{"formula": "Pd15InBi4", "sg": "P4/mmm", "xc": "DFT (r2SCAN)", "absorption of a small sphere in water (400 to 700 nm) [μm²/μm³]": 13, "absorption of a small sphere in water (700 to 1350 nm) [μm²/μm³]": 3.3}
{"formula": "tetragonal Ba-Ni-Zn compound Ba2NiZn4", "sg": "I4/mmm", "xc": "DFT (r2SCAN)", "shear modulus [GPa]": 13.6, "Young's modulus [GPa]": 36.2, "Poisson ratio": 0.33, "density [g/cm³]": 5.23, "hydrostatic bulk modulus [GPa]": 35.7, "universal anisotropy index": 6.8}
{"formula": "rhombohedral Ba2CaV2O8 (barium calcium vanadium oxide)", "sg": "R-3m", "xc": "r2SCAN shifted to the HSE06 gap", "refractive index at long wavelengths": 1.96, "electronic permittivity": 3.85, "refractive index at 589 nm": 2.00, "birefringence at long wavelengths": 0.040, "birefringence at 589 nm": 0.042, "Abbe number": 33}
{"formula": "trigonal Mn2PS6", "sg": "P-31m", "xc": "r2SCAN+rVV10", "electron density of states mass [m_e]": 3.2, "effective density of conduction states at 300 K [per cm³]": 1.4e+20, "distance to the next conduction band of its spin [eV]": 0.13, "hole mass [m_e]": 1.2, "hole density of states mass [m_e]": 4.9, "effective density of valence states at 300 K [per cm³]": 2.7e+20}